DFT results

At the HSE06 + SOC level, ordered Hg<sub>0.5</sub>Cd<sub>0.5</sub>Te (P3m1, No. 156) shows a σ/τ (undoped, 300 K) of 0.0012 ×10¹⁸ per Ω m s, a σ/τ (undoped, 600 K) of 0.091 ×10¹⁸ per Ω m s and a σ/τ (undoped, 900 K) of 0.45 ×10¹⁸ per Ω m s.

At the HSE06 + SOC level, In<sub>2</sub>SiS<sub>3</sub> (P-1, No. 2) shows a largest principal value of the undoped σ/τ tensor at 900 K of 0.00022 ×10¹⁸ per Ω m s, an undoped electrical conductivity over relaxation time along the second principal axis at 900 K of 0.00020 ×10¹⁸ per Ω m s and a σ<sub>3</sub>/τ (undoped, 900 K) of 7.7e-05 ×10¹⁸ per Ω m s.

At the r²SCAN + SOC level, BaSe2S (P-421m) (remark: The undoped crystal's own electrons and holes change the coefficient by 10 μV/K or more up to 10¹⁸ per cm³ at 900 K, and the second set's often at heavier doping and lower temperature too. Those values hang on the gap, and on giving electrons and holes the same relaxation time. r2SCAN usually makes a gap too narrow. HSE06 gives these bands a gap of 1.86 eV) shows a σ/τ (undoped, 600 K) of 3.5e-05 ×10¹⁸ per Ω m s and a σ/τ (undoped, 900 K) of 0.0043 ×10¹⁸ per Ω m s.

At the r²SCAN + SOC level, Cu<sub>2</sub>CdGeSe<sub>2</sub>S<sub>2</sub> (Fmm2, No. 42) (remark: The undoped crystal's own electrons and holes change the coefficient by 10 μV/K or more up to 10¹⁸ per cm³ at 600 K and up to 10¹⁹ at 900 K, and the second set's often at heavier doping and lower temperature too. Those values, of which some even have their sign reversed, hang on the gap, and on giving electrons and holes the same relaxation time. r2SCAN usually makes a gap too narrow. HSE06 gives these bands a gap of 1.19 eV) shows an undoped electrical conductivity over relaxation time along the a axis at 300 K of 0.00018 ×10¹⁸ per Ω m s, an undoped electrical conductivity over relaxation time along the a axis at 600 K of 0.051 ×10¹⁸ per Ω m s, an undoped electrical conductivity over relaxation time along the a axis at 900 K of 0.42 ×10¹⁸ per Ω m s, an undoped conductivity σ along lattice vector b divided by scattering time τ at 300 K of 0.00016 ×10¹⁸ per Ω m s, an undoped conductivity σ along lattice vector b divided by scattering time τ at 600 K of 0.049 ×10¹⁸ per Ω m s and an undoped conductivity σ along lattice vector b divided by scattering time τ at 900 K of 0.41 ×10¹⁸ per Ω m s.

At the r²SCAN + SOC level, BiSbTe<sub>3</sub> (P2/m, No. 10) (remark: The undoped crystal's own electrons and holes change the coefficient by 10 μV/K or more up to 10¹⁹ per cm³ at 300 K, up to 10²⁰ at 600 K and up to 10²⁰ at 900 K, and the second set's often at heavier doping and lower temperature too. Those values hang on the gap, and on giving electrons and holes the same relaxation time. r2SCAN usually makes a gap too narrow. HSE06 gives these bands a gap of 0.12 eV) shows a largest principal value of the undoped σ/τ tensor at 300 K of 0.64 ×10¹⁸ per Ω m s, a largest principal value of the undoped σ/τ tensor at 600 K of 4.4 ×10¹⁸ per Ω m s, a largest principal value of the undoped σ/τ tensor at 900 K of 9.6 ×10¹⁸ per Ω m s, an undoped electrical conductivity over relaxation time along the second principal axis at 300 K of 0.60 ×10¹⁸ per Ω m s, an undoped electrical conductivity over relaxation time along the second principal axis at 600 K of 4.2 ×10¹⁸ per Ω m s and an undoped electrical conductivity over relaxation time along the second principal axis at 900 K of 9.4 ×10¹⁸ per Ω m s.

At the HSE06 + SOC level, ZnIn<sub>2</sub>SnAs<sub>4</sub> (I-42m, No. 121) shows an undoped electrical conductivity over relaxation time along the a axis at 300 K of 6.1e-05 ×10¹⁸ per Ω m s, an undoped electrical conductivity over relaxation time along the a axis at 600 K of 0.022 ×10¹⁸ per Ω m s, an undoped electrical conductivity over relaxation time along the a axis at 900 K of 0.20 ×10¹⁸ per Ω m s, a σ<sub>c</sub>/τ (undoped, 300 K) of 5.5e-05 ×10¹⁸ per Ω m s, a σ<sub>c</sub>/τ (undoped, 600 K) of 0.021 ×10¹⁸ per Ω m s and a σ<sub>c</sub>/τ (undoped, 900 K) of 0.18 ×10¹⁸ per Ω m s.

According to r²SCAN + SOC, ordered Mg<sub>0.2</sub>Hg<sub>0.8</sub>Se (I-4m2, No. 119) (remark: The undoped crystal's own electrons and holes change the coefficient by 10 μV/K or more up to 10¹⁹ per cm³ at 300 K, up to 10²⁰ at 600 K and up to 10²⁰ at 900 K, and the second set's often at heavier doping and lower temperature too. Those values, of which some even have their sign reversed, hang on the gap, and on giving electrons and holes the same relaxation time. r2SCAN can close a real gap. HSE06 gives these bands a gap of 0.32 eV) has an undoped electrical conductivity over relaxation time along the a axis at 300 K of 0.62 ×10¹⁸ per Ω m s, an undoped electrical conductivity over relaxation time along the a axis at 600 K of 1.6 ×10¹⁸ per Ω m s, an undoped electrical conductivity over relaxation time along the a axis at 900 K of 3.0 ×10¹⁸ per Ω m s, a σ<sub>c</sub>/τ (undoped, 300 K) of 0.36 ×10¹⁸ per Ω m s, a σ<sub>c</sub>/τ (undoped, 600 K) of 1.1 ×10¹⁸ per Ω m s and a σ<sub>c</sub>/τ (undoped, 900 K) of 2.0 ×10¹⁸ per Ω m s.

At the r²SCAN + SOC level, AgCuCdSiTe<sub>4</sub> (I-4, No. 82) (remark: The undoped crystal's own electrons and holes change the coefficient by 10 μV/K or more up to 10¹⁸ per cm³ at 600 K and up to 10¹⁹ at 900 K, and the second set's often at heavier doping and lower temperature too. Those values, of which some even have their sign reversed, hang on the gap, and on giving electrons and holes the same relaxation time. r2SCAN usually makes a gap too narrow. HSE06 gives these bands a gap of 0.96 eV) shows an undoped electrical conductivity over relaxation time along the a axis at 300 K of 5.8e-05 ×10¹⁸ per Ω m s, an undoped electrical conductivity over relaxation time along the a axis at 600 K of 0.023 ×10¹⁸ per Ω m s, an undoped electrical conductivity over relaxation time along the a axis at 900 K of 0.25 ×10¹⁸ per Ω m s, a σ<sub>c</sub>/τ (undoped, 300 K) of 5.9e-05 ×10¹⁸ per Ω m s, a σ<sub>c</sub>/τ (undoped, 600 K) of 0.022 ×10¹⁸ per Ω m s and a σ<sub>c</sub>/τ (undoped, 900 K) of 0.21 ×10¹⁸ per Ω m s.

At the r²SCAN + SOC level, MgAl<sub>2</sub>Se<sub>4</sub> (R-3m, No. 166) shows an undoped electrical conductivity over relaxation time along the a axis at 900 K of 0.00028 ×10¹⁸ per Ω m s and a σ<sub>c</sub>/τ (undoped, 900 K) of 8.2e-05 ×10¹⁸ per Ω m s.

According to HSE06 + SOC, Ba<sub>2</sub>SnTe<sub>2</sub>S<sub>2</sub> (P2<sub>1</sub>/m, No. 11) has a σ/τ (undoped, 600 K) of 1.3e-05 ×10¹⁸ per Ω m s and a σ/τ (undoped, 900 K) of 0.0016 ×10¹⁸ per Ω m s.

According to r²SCAN + SOC, Dy<sub>3</sub>InC (Pm-3m, No. 221) (remark: The undoped crystal's own electrons and holes change the coefficient by 10 μV/K or more up to 10²⁰ per cm³ at 300 K, up to 10²⁰ at 600 K and up to 10²¹ at 900 K, and the second set's often at heavier doping and lower temperature too. Those values, of which some even have their sign reversed, hang on the overlap, and on giving electrons and holes the same relaxation time. r2SCAN can close a real gap. In the DFT code and without spin-orbit coupling, HSE06 gives these bands no gap) has a σ/τ (undoped, 300 K) of 8.8 ×10¹⁸ per Ω m s, a σ/τ (undoped, 600 K) of 13 ×10¹⁸ per Ω m s and a σ/τ (undoped, 900 K) of 19 ×10¹⁸ per Ω m s.

According to HSE06 + SOC, Y<sub>3</sub>WB<sub>7</sub> (Cmcm, No. 63) has a σ<sub>c</sub>/τ (undoped, 300 K) of 34 ×10¹⁸ per Ω m s, a σ<sub>c</sub>/τ (undoped, 600 K) of 41 ×10¹⁸ per Ω m s and a σ<sub>c</sub>/τ (undoped, 900 K) of 49 ×10¹⁸ per Ω m s.